DFT-PBEsol run on TaWSi4, (010) film, about 8 Å thick ({001} on the underlying tetragonal axes), with Ge for the outermost Si finished: calculated band gap = 0.0 eV
DFT-PBE run on WSSe (Pm), sheet, 2 layers (remark: doubtful) finished: electron affinity (EA) = 3.7 eV
PBEsol+D3(BJ) run on γ-gallium selenide (R3m), atomically thin sheet, 1 layer finished: electron affinity (EA) = 3.6 eV; vs measured: GaSe (phase not stated): electron affinity 3.35 eV
DFT-PBEsol run on W2Se3S, atomically thin sheet (remark: doubtful) finished: electron affinity (EA) = 3.4 eV
DFT-PBE run on Ti3HfCN3 (P4/mmm), F substituting for N (next to 6 Ti), 1 in 12 finished: substitution energy = -1.5 eV
DFT-PBEsol run on Ba2CuO3, (001) film, about 13 Å thick (on the ordered crystal's own axes), with Pb for the outermost Ba finished: work function Φ = 3.8 eV
DFT-PBEsol run on Ga2Al3P4As (Cm) (remark: doubtful) finished: conduction-band effective mass = 0.33 m0
DFT-PBE run on HfTi3N4 (P4/mmm) finished: cell volume per atom = 10 Å³/atom
DFT-PBEsol run on Cs4Sn3PbCl12 (Im-3m) (remark: doubtful: the cell and its end members may not have kept one structure) finished: excess enthalpy over a mechanical mixture of Pm-3m CsPbCl3 and Pm-3m CsSnCl3 = 0.878 meV atom⁻¹
DFT (r2SCAN) run on Sn3PtS2Se6, atomically thin sheet finished: ΔHf = -0.4 eV atom⁻¹
r2SCAN+rVV10 run on TiSSe (R3m), atomically thin sheet, 2 layers (remark: doubtful) finished: E_vac − E_VBM = 6.5 eV
PET-MAD-S 1.6 (machine-learned potential) run on GeSiO4 (C2221), neutral Ge-on-Si antisite, 24-atom cell, from the pure elements finished: defect formation energy = 3.8 eV
WC run on HfTa2Si6 (C222) (remark: doubtful: it includes the strain energy of another functional's geometry) finished: ΔHf = -0.6 eV atom⁻¹
DFT (LDA) run on Al2InGaO6 (P-3m1), substitutional Cl on the O site (ClO) (next to 1 Al and 3 Ga), 16.7% Cl finished: cell length a = 3.224 Å, lattice parameter c = 13.02 Å, mean distance between the dopant and its 4 nearest neighbours = 2.636 Å, per-atom volume change ΔV/V0 = 17.05 %
DFT (r2SCAN) run on lautite (CuAsS) (Pnma), (100) surface, 16.9 Å film finished: surface energy γ = 0.5 J/m²
DFT-PBEsol run on NaLi3C2O6 (C2/m) finished: Na–neighbour distance averaged over the 6 closest atoms = 2.285 Å, Li–neighbour distance averaged over the 6 closest atoms = 2.256 Å